DFT results

transition-state theory on r2SCAN+rVV10 predicts that the reaction [C4H10N]* + MoO2Cl2 → Cl* + [C4H10N]MoO2Cl* at a full inhibitor layer of butylamine (bound by BuNH2 → C4H10N* + ½ H2; 5.9 per nm²), less one molecule per cell, on clean Mo(110) (1.54 nm² periodic slab, gas held at 10 Pa) (remark: not checked against measurements; from a constrained structure, not a true saddle; the adsorbed precursor is ionized, so this holds only at about one per cell; the top may be a constrained point on the way into the layer; with estimated vibrations) has a log10(A / s⁻¹) for the reaction from the adsorbed state at 400 °C of 12.2 and a log10 of the rate constant from the adsorbed state in s⁻¹ at 400 °C of 7.6.
transition-state theory on r2SCAN+rVV10 predicts that the reaction Si-H* + RuCpEt(CO)2 → Si-Et* + RuH(C5H5)(CO)2 (RuCpEt(CO)2 = dicarbonyl(cyclopentadienyl)(ethyl)ruthenium) on Si(100)-(2×1) with H-Si-Si-H surface dimers (one H per dimer atom) (1.18 nm² periodic slab, gas held at 10 Pa) (remark: this method missed its lab check on sticking probabilities; a lower path may exist; with estimated vibrations) has a log10(A / s⁻¹) for the reaction from the adsorbed state at 250 °C of 12.8 and a log10 of the rate constant from the adsorbed state in s⁻¹ at 250 °C of -6.9.
transition-state theory on r2SCAN+rVV10 predicts that the reaction [C4H10N]* + Ru(EtCp)2 → EtCp* + [C4H10N]Ru(EtCp) (Ru(EtCp)2 = bis(ethylcyclopentadienyl)ruthenium) at a full inhibitor layer of butylamine (bound by BuNH2 → C4H10N* + ½ H2; 6.1 per nm²) on bare Cu(111) (1.48 nm² cell, gas at 10 Pa) (remark: not checked against measurements; a surface atom is drawn up, over an unknown barrier; an inhibitor lifts off the surface, over an unknown barrier; from a constrained structure, not a true saddle; with estimated vibrations) has a log10(A / s⁻¹) for the reaction from the adsorbed state at 250 °C of 13.9 and a log10 of the rate constant from the adsorbed state in s⁻¹ at 250 °C of -43.6.
transition-state theory on r2SCAN+rVV10 predicts that the reaction MoCl5 → MoCl4* + Cl* at a full inhibitor layer of butylphosphonic acid (bound by BuPO3H2 + OH* → PC4H10O3* + H2O; 3.4 per nm²) on amorphous TiO2 with 4.1 OH per nm² (1.46 nm² cell, gas at 10 Pa) (remark: not checked against measurements; a higher saddle may lie on the way; an unconfirmed saddle; one patch of a glass that a learned potential made; with estimated vibrations) has a log10(A / s⁻¹) for the reaction from the adsorbed state at 400 °C of 11.2 and a log10 of the rate constant from the adsorbed state in s⁻¹ at 400 °C of 1.1.
transition-state theory on r2SCAN+rVV10 predicts that the reaction Ru(dmbd)(CO)3 → C9H9O3Ru* + H* (by C-H scission; Ru(dmbd)(CO)3 = tricarbonyl(2,3-dimethylbutadiene)ruthenium) at a full inhibitor layer of butanal (bound by butanal → C4H7O* + ½ H2; 3.8 per nm²) on clean Ru(0001) (1.57 nm² periodic slab, gas held at 10 Pa) (remark: not checked against measurements; an unconfirmed saddle; the inhibitors move aside, over an unknown barrier; with estimated vibrations) has a log10(A / s⁻¹) for the reaction from the adsorbed state at 250 °C of 11.7 and a log10 of the rate constant from the adsorbed state in s⁻¹ at 250 °C of -2.9.
transition-state theory on r2SCAN+rVV10 predicts that the reaction O-H* + Ru(tmm)(CO)3 → O-Ru(CO)3(tmm·H)* (Ru(tmm)(CO)3 = tricarbonyl(trimethylenemethane)ruthenium) at a full inhibitor layer of butanethiol (bound by BuSH + OH* → C4H9S* + H2O; 5.2 per nm²), less one molecule per cell, on a-InGaZnO₄ with a surface OH coverage of 6.9 per nm² (1.16 nm² periodic slab, gas held at 10 Pa) (remark: not checked against measurements; a higher saddle may lie on the way; from a constrained structure, not a true saddle; one patch of a glass that a learned potential made; the slab has a lower form; with estimated vibrations) has a log10(A / s⁻¹) for the reaction from the adsorbed state at 250 °C of 12.9 and a log10 of the rate constant from the adsorbed state in s⁻¹ at 250 °C of -15.8.
transition-state theory on r2SCAN+rVV10 gives the reaction [C6H6N]* + HfCl4 → Cl* + [C6H6N]HfCl3 at a full inhibitor layer of aniline (bound by aniline + OH* → C6H6N* + H2O; 4.2 per nm²), less one molecule per cell, on Cu₂O(100) with 5.6 bridging OH/nm² (model of native copper oxide) (1.43 nm² periodic slab, gas held at 10 Pa) (remark: not checked against measurements; a surface atom is drawn up, over an unknown barrier; from a constrained structure, not a true saddle; the products lie above the transition state; with estimated vibrations) a log10(A / s⁻¹) for the reaction from the adsorbed state at 250 °C of 13.1 and a log10 of the rate constant from the adsorbed state in s⁻¹ at 250 °C of 3.0.
transition-state theory on r2SCAN+rVV10 predicts that the reaction [C5H7O2]* + WF6 → F* + [C5H7O2]WF5* at a full inhibitor layer of acetylacetone (enol) (bound by Hacac → C5H7O2* + ½ H2; 3.4 per nm²), less one molecule per cell, on TiN (100), bare (1.78 nm² periodic slab, gas held at 10 Pa) (remark: not checked against measurements; from a constrained structure, not a true saddle; its electronic state is in doubt; the adsorbed precursor is ionized, so this holds only at about one per cell; with estimated vibrations) has a log10(A / s⁻¹) for the reaction from the adsorbed state at 400 °C of 12.1 and a log10 of the rate constant from the adsorbed state in s⁻¹ at 400 °C of 8.5.
transition-state theory on r2SCAN+rVV10 gives the reaction O-H* + MoO2Cl2 → O-MoOCl2(OH)* on a-WO₃ with 4.1 OH/nm² (W native oxide model) (1.46 nm² periodic slab, gas held at 10 Pa) (remark: this method missed its lab check on sticking probabilities; one patch of a glass that a learned potential made; with estimated vibrations) a log10(A / s⁻¹) for the reaction from the adsorbed state at 250 °C of 12.1 and a log10 of the rate constant from the adsorbed state in s⁻¹ at 250 °C of 10.3.
transition-state theory on r2SCAN+rVV10 gives the reaction N-[C3H7Cl2Si]* + Hf(NMe2)4 → N-Hf(NMe2)3* + [C3H7Cl2Si]NMe2 (Hf(NMe2)4 = tetrakis(dimethylamido)hafnium) at a full inhibitor layer of trichloro(propyl)silane (bound by Si(nPr)Cl3 + H* → SiC3H7Cl2* + HCl; 2.6 per nm²), less one molecule per cell, on amorphous Si₃N₄ with 4.3 NH₂ and 4.3 NH per 100 Å² of surface (1.16 nm² periodic slab, gas held at 10 Pa) (remark: not checked against measurements; a higher saddle may lie on the way; from a constrained structure, not a true saddle; its edge-sharing tetrahedra may be unusually reactive; one patch of a glass that a learned potential made; the slab has a lower form; with estimated vibrations) a log10(A / s⁻¹) for the reaction from the adsorbed state at 250 °C of 8.5 and a log10 of the rate constant from the adsorbed state in s⁻¹ at 250 °C of -17.9.
transition-state theory on r2SCAN+rVV10 gives the reaction MoCl5 → MoCl5* (between the inhibitors) at a full inhibitor layer of bis(dimethylamino)dimethylsilane (bound by SiMe2(NMe2)2 + H* → SiC4H12N* + C2H7N; 1.8 per nm²) on amorphous Al2O3 with 7.2 OH per nm² (1.11 nm² cell, gas at 10 Pa) (remark: not checked against measurements; from a constrained structure, not a true saddle; one patch of a glass that a learned potential made; the slab has a lower form; the top may be a constrained point on the way into the layer; with estimated vibrations) a log10(A / s⁻¹) for the reaction from the adsorbed state at 400 °C of 12.2 and a log10 of the rate constant from the adsorbed state in s⁻¹ at 400 °C of 10.7.
transition-state theory on r2SCAN+rVV10 gives the reaction HfCl4 → HfCl3* + Cl* at a full inhibitor layer of iodoethane (bound by EtI → C2H5* + I*; 1.7 per nm²) on amorphous HfO2 with 6.7 OH per nm² (1.19 nm² cell, gas at 10 Pa) (remark: not checked against measurements; one patch of a glass that a learned potential made; with estimated vibrations) a log10(A / s⁻¹) for the reaction from the adsorbed state at 250 °C of 12.7 and a log10 of the rate constant from the adsorbed state in s⁻¹ at 250 °C of 1.9.
transition-state theory on r2SCAN+rVV10 predicts that the reaction O-[C3H9Si]* + MoCp2H2 → O-MoH(C5H5)2* + [C3H9Si]H (MoCp2H2 = bis(cyclopentadienyl)dihydridomolybdenum) at a full inhibitor layer of (dimethylamino)trimethylsilane (bound by SiMe3(NMe2) + H* → SiC3H9* + C2H7N; 2.8 per nm²), less one molecule per cell, on a-SiO₂ with a surface OH coverage of 4.1 per nm² (1.45 nm² periodic slab, gas held at 10 Pa) (remark: not checked against measurements; from a constrained structure, not a true saddle; one patch of a glass that a learned potential made; the slab has a lower form; with estimated vibrations) has a log10(A / s⁻¹) for the reaction from the adsorbed state at 250 °C of 12.7 and a log10 of the rate constant from the adsorbed state in s⁻¹ at 250 °C of -17.9.
transition-state theory on r2SCAN+rVV10 predicts that the reaction O-H* + Ru(EtCp)(dmpd) → O-Ru(dmpd)* + EtCpH (Ru(EtCp)(dmpd) = (2,4-dimethylpentadienyl)(ethylcyclopentadienyl)ruthenium) on a-Ta₂O₅ with a surface OH coverage of 4.7 per nm² (1.27 nm² periodic slab, gas held at 10 Pa) (remark: this method missed its lab check on sticking probabilities; one patch of a glass that a learned potential made; the saddle may be that of another motion; the slab has a lower form; with estimated vibrations) has a log10(A / s⁻¹) for the reaction from the adsorbed state at 250 °C of 14.0 and a log10 of the rate constant from the adsorbed state in s⁻¹ at 250 °C of 0.3.
transition-state theory on r2SCAN+rVV10 gives the reaction O-H* + HfCl4 → O-HfCl3* + HCl at a full inhibitor layer of butanal (bound by butanal + H* → C4H9O*; 3.0 per nm²) on hydroxylated monoclinic ZrO2(-111), with 4.5 bridging OH per nm² (1.33 nm² cell, gas at 10 Pa) (remark: not checked against measurements; a lower path may exist; from a constrained structure, not a true saddle; the top may be a constrained point on the way into the layer; with estimated vibrations) a log10(A / s⁻¹) for the reaction from the adsorbed state at 250 °C of 13.5 and a log10 of the rate constant from the adsorbed state in s⁻¹ at 250 °C of 0.0.
transition-state theory on r2SCAN+rVV10 predicts that the reaction Si-H* + Ge2H6 → Si-GeH2(GeH3)* + H2 on 2×1 reconstruction of the Si₀.₅Ge₀.₅ (100) surface terminated with one hydrogen per dimerized atom (1.22 nm² periodic slab, gas held at 10 Pa) (remark: this method missed its lab check on sticking probabilities; one random arrangement of the alloy; with estimated vibrations) has a log10(A / s⁻¹) for the reaction from the adsorbed state at 250 °C of 12.6 and a log10 of the rate constant from the adsorbed state in s⁻¹ at 250 °C of -8.3.
transition-state theory on r2SCAN+rVV10 gives the reaction Hf(NMe2)4 → Hf(NMe2)3* + NMe2* (Hf(NMe2)4 = tetrakis(dimethylamido)hafnium) at a full inhibitor layer of butanethiol (bound by BuSH → C4H9* + S* + ½ H2; 2.7 per nm²) on clean W(110) (1.48 nm² periodic slab, gas held at 10 Pa) (remark: not checked against measurements; the inhibitors move aside, over an unknown barrier; with estimated vibrations) a log10(A / s⁻¹) for the reaction from the adsorbed state at 250 °C of 8.2 and a log10 of the rate constant from the adsorbed state in s⁻¹ at 250 °C of -8.0.